Task: estimate the HSE06 result for the Al_Ga-Ca_Ga associate in wurtzite gallium nitride in P63mc, #186 (charge +1, spin 1, about C1 symmetry, nucleus: Ga with 4 N at 1.92 to 1.96 Å, 4.05 Å from the atom with the most spin) (remark: the isotropic part lacks core polarization).
Answer: principal ⁶⁹Ga hyperfine value (smallest in size) -49.2 MHz, principal ⁶⁹Ga hyperfine value (middle in size) -51.5 MHz and principal ⁶⁹Ga hyperfine value (largest in size) -52.5 MHz